{"formula": "amorphous HfO2 with 6.7 OH per nm²", "case": "reaction O-H* + Hf(NMe2)4 → O-Hf(NMe2)3* + HNMe2 (Hf(NMe2)4 = tetrakis(dimethylamido)hafnium) at a full inhibitor layer of 1,2-ethanedithiol (bound by ethanedithiol + OH* → C2H5S2* + H2O; 3.3 per nm²), 1.19 nm² cell", "xc": "r2SCAN+rVV10", "remark": "not checked against measurements; from a constrained structure, not a true saddle; one patch of a glass that a learned potential made", "ETS relative to the separated reactants [eV]": 0.73, "Ea from the adsorbed state [eV]": 1.58, "change in transition-state energy due to the inhibitor (inhibited − uninhibited, most favorable site on each) [eV]": 2.78}
{"formula": "bare TiN(100)", "case": "reaction [C6H6N]* + InCp → C5H5* + [C6H6N]In (InCp = (cyclopentadienyl)indium) at a full inhibitor layer of aniline (bound by aniline → C6H6N* + ½ H2; 4.5 per nm²), 1.78 nm² cell, gas at 10 Pa", "xc": "transition-state theory on rev-vdW-DF2//r2SCAN+rVV10", "remark": "not checked against measurements; from a constrained structure, not a true saddle; its electronic state is in doubt; with estimated vibrations", "Arrhenius activation energy Ea with the adsorbed state as initial state, T = 250 °C [eV]": 4.19, "log10 of the rate constant from the adsorbed state in s⁻¹ at 250 °C": -27.8}
{"formula": "clean Pt(111) surface", "case": "reaction Ru(tmm)(CO)3 → C7H5O3Ru* + H* (by C-H scission; Ru(tmm)(CO)3 = tricarbonyl(trimethylenemethane)ruthenium) at a full inhibitor layer of pyridine (bound by pyridine → C5H4N* + ½ H2; 4.2 per nm²), slab cell with a surface area of 1.67 nm²", "xc": "rev-vdW-DF2//r2SCAN+rVV10", "remark": "not checked against measurements; the inhibitors move aside, over an unknown barrier", "ETS relative to the separated reactants [eV]": 1.62, "Ea from the adsorbed state [eV]": 2.05, "change in transition-state energy due to the inhibitor (inhibited − uninhibited, most favorable site on each) [eV]": 3.94, "ΔE, separated reactants → adsorbed products [eV]": 1.12}
{"formula": "clean W(110) surface", "case": "H2O adsorbed on a full inhibitor layer of (diethylamino)trimethylsilane (bound by SiMe3(NEt2) → SiC7H18N* + ½ H2; 2.0 per nm²), slab cell with a surface area of 1.48 nm²", "xc": "transition-state theory on r2SCAN+rVV10", "remark": "this method missed its lab check on layers' densities and losses", "log10[k_des,mol (s⁻¹)] at 150 °C": 12.9}
{"formula": "(2×1)-reconstructed Si0.5Ge0.5(100) with each dimer atom capped by one H", "case": "reaction MoCl5 → MoCl4* + Cl* (opening one of the surface's Si-Ge bonds), 1.22 nm² supercell, gas pressure 10 Pa", "xc": "transition-state theory on r2SCAN+rVV10", "remark": "this method missed its lab check on sticking probabilities; a higher saddle may lie on the way; its electronic state is in doubt; one random arrangement of the alloy; other bonds change too; with estimated vibrations", "log10 of the attempt frequency for reaction from the adsorbed state in s⁻¹ at 250 °C": 12.6, "log10 of the rate constant from the adsorbed state in s⁻¹ at 250 °C": 4.1}
{"formula": "amorphous SiO2 with 4.1 OH per nm²", "case": "reaction O-H* + GaCl3 → O-GaCl2* + HCl at a full inhibitor layer of (dimethylamino)trimethylsilane (bound by SiMe3(NMe2) + H* → SiC3H9* + C2H7N; 2.8 per nm²), less one molecule per cell,, 1.45 nm² cell", "xc": "r2SCAN+rVV10", "remark": "not checked against measurements; one patch of a glass that a learned potential made; the slab has a lower form", "ETS relative to the separated reactants [eV]": -0.28, "Ea from the adsorbed state [eV]": 0.81, "change in transition-state energy due to the inhibitor (inhibited − uninhibited, most favorable site on each) [eV]": 0.30, "ΔE, separated reactants → adsorbed products [eV]": -0.61, "net reaction energy with reactants and products at infinite separation [eV]": -0.17}
{"formula": "Mo(110) surface covered by half a monolayer of oxygen on triply coordinated sites in a (2×1) pattern", "case": "reaction MoO2Cl2 → MoO2Cl* + Cl* at a full inhibitor layer of aniline (bound by aniline → C6H6N* + ½ H2; 3.9 per nm²), less one molecule per cell,, slab cell with a surface area of 1.82 nm²", "xc": "optB88-vdW//r2SCAN+rVV10", "remark": "not checked against measurements; a higher saddle may lie on the way; the inhibitors move aside, over an unknown barrier", "ETS relative to the separated reactants [eV]": -0.31, "Ea from the adsorbed state [eV]": 1.53, "change in transition-state energy due to the inhibitor (inhibited − uninhibited, most favorable site on each) [eV]": 1.43}
{"formula": "amorphous Si3N4 with 4.3×10¹⁴ cm⁻² NH2 and 4.3×10¹⁴ cm⁻² NH", "case": "reaction N-H* + CCTBA → N-Co2(CO)6(C6H10·H)* (with further changes of bonds; CCTBA = dicobalt hexacarbonyl tert-butylacetylene), slab cell with a surface area of 1.16 nm²", "xc": "rev-vdW-DF2//r2SCAN+rVV10", "remark": "not checked against measurements; its edge-sharing tetrahedra may be unusually reactive; one patch of a glass that a learned potential made; other bonds change too; the slab has a lower form", "ΔE, separated reactants → adsorbed products [eV]": -0.10}
{"formula": "clean Ru(0001) surface", "case": "reaction Hf(MeCp)2Me2 → C14H19Hf* + H* (by C-H scission; Hf(MeCp)2Me2 = dimethylbis(methylcyclopentadienyl)hafnium) at a full inhibitor layer of (dimethylamino)trimethylsilane (bound by SiMe3(NMe2) → SiC5H14N* + ½ H2; 1.9 per nm²), 1.57 nm² supercell, gas pressure 10 Pa", "xc": "transition-state theory on optB88-vdW//r2SCAN+rVV10", "remark": "not checked against measurements; assumes that the H is carried off; the inhibitors move aside, over an unknown barrier; with estimated vibrations", "log10 of the site-normalized net reaction rate in s⁻¹ at 150 °C, with competing channels neglected": -7.2, "log10 of the site-normalized net reaction rate in s⁻¹ at 250 °C, with competing channels neglected": -6.5, "log10 of the site-normalized net reaction rate in s⁻¹ at 350 °C, with competing channels neglected": -5.9}
{"formula": "NiAl (110), bare", "case": "reaction C4H9S* → C4H9* + S* at a full inhibitor layer of butanethiol (bound by BuSH → C4H9S* + ½ H2; 6.5 per nm²), slab cell with a surface area of 0.92 nm²", "xc": "r2SCAN+rVV10", "qB(reacting Ni, TS) from Bader charge analysis [e]": -0.75, "qB(reacting C, TS) from Bader charge analysis [e]": -0.14, "qB(reacting S, TS) from Bader charge analysis [e]": -0.90}
{"formula": "clean Cu(111) surface", "case": "reaction Ru(EtCp)2 → C14H17Ru* + H* (by C-H scission; Ru(EtCp)2 = bis(ethylcyclopentadienyl)ruthenium) at a full inhibitor layer of 1,3-diisopropylimidazol-2-ylidene (bound by IiPr → IiPr*; 1.3 per nm²), slab cell with a surface area of 1.48 nm²", "xc": "optB88-vdW//r2SCAN+rVV10", "remark": "not checked against measurements", "ETS relative to the separated reactants [eV]": 1.43, "Ea from the adsorbed state [eV]": 2.42, "change in transition-state energy due to the inhibitor (inhibited − uninhibited, most favorable site on each) [eV]": 1.25, "ΔE, separated reactants → adsorbed products [eV]": 0.78}
{"formula": "wurtzite CoO(0001) with 5.7 bridging OH per nm² (a model of cobalt's native oxide)", "case": "tricarbonyl(trimethylenemethane)ruthenium adsorbed on a full inhibitor layer of butylphosphonic acid (bound by BuPO3H2 → PC4H10O3* + H*; 2.8 per nm²), less one molecule per cell,, 1.40 nm² cell, gas at 10 Pa", "xc": "transition-state theory on r2SCAN+rVV10", "remark": "not checked against measurements; with estimated vibrations", "log10 of the equilibrium fractional coverage of the molecular (non-dissociated) precursor state at 250 °C, ignoring its reactions": -5.1}
{"formula": "bare Rh(111)", "case": "bis(ethylcyclopentadienyl)ruthenium adsorbed on a full inhibitor layer of butanethiol (bound by BuSH → C4H9S* + ½ H2; 7.0 per nm²), less one molecule per cell,, 0.99 nm² cell, gas at 10 Pa", "xc": "transition-state theory on rev-vdW-DF2//r2SCAN+rVV10", "remark": "not checked against measurements; its electronic state is in doubt; r2SCAN+rVV10's magnetism here may be an artefact; the reference layer relaxed to a lower form; with estimated vibrations", "log10 of the equilibrium fractional coverage of the molecular (non-dissociated) precursor state at 250 °C, ignoring its reactions": -9.1}
{"formula": "hydroxylated wurtzite ZnO(0001), with 5.6 bridging OH per nm²", "case": "reaction Mo(CO)6 → MoC6O6* (in which the surface's O-H bond parts), 1.08 nm² cell", "xc": "r2SCAN+rVV10", "remark": "not checked against measurements; the polar slab has an unscreened field", "reaction energy from the separated reactants to the adsorbed products, with the surface annealed [eV]": -1.46}
{"formula": "a-Al2O3 with a surface OH coverage of 7.2 per nm²", "case": "reaction O-H* + MoO2Cl2 → O-MoO2Cl* + HCl at a full inhibitor layer of (dimethylamino)dimethyl(octyl)silane (bound by SiMe2(nOct)(NMe2) + H* → SiC10H23* + C2H7N; 2.7 per nm²), slab cell with a surface area of 1.11 nm²", "xc": "HSE06-D3(BJ)//r2SCAN+rVV10", "remark": "not checked against measurements; one patch of a glass that a learned potential made; the slab has a lower form", "net reaction energy with reactants and products at infinite separation [eV]": -0.09}
{"formula": "bare WC(0001), ending in W versus amorphous SiO2 with 4.1 OH per nm²", "case": "initial uptake of tricarbonyl(trimethylenemethane)ruthenium with no inhibitor, precursor partial pressure 10 Pa", "xc": "transition-state theory on rev-vdW-DF2//r2SCAN+rVV10 (no better than guessing on published processes)", "remark": "this method missed its lab check on sticking probabilities; first steps on ideal surfaces, not a film's selectivity; one patch of a glass that a learned potential made; the reference surface relaxed to a lower form; the slab has a lower form; this approach missed its lab check on selectivity; uptake on WC(0001) may be too high", "log10 of the uptake rate on WC(0001) over that on SiO2 at 150 °C": 8.7}
{"formula": "hydroxylated hexagonal La2O3(0001), with 10.0 OH per nm²", "case": "reaction MoF6 → MoF5* + F*, 1.20 nm² cell, gas at 10 Pa", "xc": "transition-state theory on rev-vdW-DF2//r2SCAN+rVV10", "remark": "this method missed its lab check on sticking probabilities; includes a surface proton's move; other bonds change too; the product can fall back, so it assumes a further step that takes 1 s; the slab has a lower form; the surface has many forms, and lower ones may exist", "log10 of the site-normalized net reaction rate in s⁻¹ at 150 °C, with competing channels neglected": 1.7, "log10 of the site-normalized net reaction rate in s⁻¹ at 250 °C, with competing channels neglected": 2.1, "log10 of the site-normalized net reaction rate in s⁻¹ at 350 °C, with competing channels neglected": 2.3, "log10 of the site-normalized net reaction rate in s⁻¹ at 450 °C, with competing channels neglected": 2.4}
{"formula": "clean CoSi2(111) surface with Si-Co-Si trilayer termination", "case": "MoO2Cl2 adsorbed on a full inhibitor layer of (dimethylamino)trimethylsilane (bound by SiMe3(NMe2) → SiC5H14N* + H*; 2.7 per nm²), less one molecule per cell,, slab cell with a surface area of 1.10 nm²", "xc": "transition-state theory on optB88-vdW//r2SCAN+rVV10", "remark": "not checked against measurements; with estimated vibrations", "Arrhenius activation energy Ea,des for desorption of the intact molecule, T = 400 °C [eV]": 2.28, "log10[k_des,mol (s⁻¹)] at 250 °C": -2.7, "log10[k_des,mol (s⁻¹)] at 400 °C": 2.2, "log10[k_des,mol (s⁻¹)] at 550 °C": 5.3}
{"formula": "OH-terminated disordered RuO2 layer on Ru(0001) at 3.8 OH/nm², modelling native ruthenium oxide", "case": "reaction [C5H5N]* + Ru(tmm)(CO)3 → [C5H5N]Ru(tmm)(CO)2* + CO (Ru(tmm)(CO)3 = tricarbonyl(trimethylenemethane)ruthenium) at a full inhibitor layer of pyridine (bound by pyridine → pyridine*; 1.9 per nm²), less one molecule per cell,, slab cell with a surface area of 1.57 nm²", "xc": "rev-vdW-DF2//r2SCAN+rVV10", "remark": "not checked against measurements; a product has no bond to the surface, and might desorb; its electronic state is in doubt; one patch of a glass that a learned potential made; other bonds change too", "ΔE, separated reactants → adsorbed products [eV]": 0.36, "net reaction energy with reactants and products at infinite separation [eV]": 1.33}
{"formula": "monolayer-H-covered Co(0001) (fcc hollow sites) versus amorphous SiO2 with 4.1 OH per nm²", "case": "initial uptake of tricarbonyl(trimethylenemethane)ruthenium with no inhibitor, precursor partial pressure 10 Pa", "xc": "transition-state theory on rev-vdW-DF2//r2SCAN+rVV10 (no better than guessing on published processes)", "remark": "this method missed its lab check on sticking probabilities; first steps on ideal surfaces, not a film's selectivity; one patch of a glass that a learned potential made; the reference surface relaxed to a lower form; the slab has a lower form; this approach missed its lab check on selectivity; uptake on H-covered Co may be too low", "log10 of the uptake rate on H-covered Co over that on SiO2 at 150 °C": -18.8}
{"formula": "a-WO3:OH (4.1 nm⁻², W native-oxide model) after MoOF4 chemisorption, O-H* + MoOF4 → O-MoOF3* + HF", "case": "reaction MoOF3* + H2 → MoHF3(OH)*, 1.46 nm² supercell, gas pressure 10 Pa", "xc": "transition-state theory on r2SCAN+rVV10", "remark": "not checked against measurements; from a constrained structure, not a true saddle; one patch of a glass that a learned potential made; the precursor's own reaction is doubtful; the product can fall back, so it assumes a further step that takes 1 s; with estimated vibrations", "log10 of the site-normalized net reaction rate in s⁻¹ at 150 °C, with competing channels neglected": -22.0, "log10 of the site-normalized net reaction rate in s⁻¹ at 250 °C, with competing channels neglected": -20.0, "log10 of the site-normalized net reaction rate in s⁻¹ at 350 °C, with competing channels neglected": -18.6, "log10 of the site-normalized net reaction rate in s⁻¹ at 450 °C, with competing channels neglected": -17.6}
{"formula": "NH2/H-terminated Si(100)-(2×1) (one of each per dimer, all NH2 on the same side of the dimer row)", "case": "reaction N-H* + Ru(tmm)(CO)3 → N-Ru(CO)3(tmm·H)* (Ru(tmm)(CO)3 = tricarbonyl(trimethylenemethane)ruthenium), 1.18 nm² supercell, gas pressure 10 Pa", "xc": "transition-state theory on r2SCAN+rVV10", "remark": "this method missed its lab check on sticking probabilities; the product can fall back, so it assumes a further step that takes 1 s; the saddle may be that of another motion; with estimated vibrations", "log10 of the site-normalized net reaction rate in s⁻¹ at 150 °C, with competing channels neglected": -14.5, "log10 of the site-normalized net reaction rate in s⁻¹ at 250 °C, with competing channels neglected": -14.5, "log10 of the site-normalized net reaction rate in s⁻¹ at 350 °C, with competing channels neglected": -14.5, "log10 of the site-normalized net reaction rate in s⁻¹ at 450 °C, with competing channels neglected": -14.4}
{"formula": "amorphous MoO3 with 4.1 OH/nm² (model of the native oxide on Mo)", "case": "H2O adsorbed on a full inhibitor layer of acetic acid (bound by AcOH + OH* → C2H3O2* + H2O; 4.1 per nm²), slab cell with a surface area of 1.46 nm²", "xc": "transition-state theory on rev-vdW-DF2//r2SCAN+rVV10", "remark": "r2SCAN+rVV10 missed its lab check on layers' densities and losses; one patch of a glass that a learned potential made", "Arrhenius activation energy Ea,des for desorption of the intact molecule, T = 250 °C [eV]": 0.26, "log10[k_des,mol (s⁻¹)] at 150 °C": 11.9, "log10[k_des,mol (s⁻¹)] at 250 °C": 12.5, "log10[k_des,mol (s⁻¹)] at 350 °C": 12.9, "log10[k_des,mol (s⁻¹)] at 450 °C": 13.2}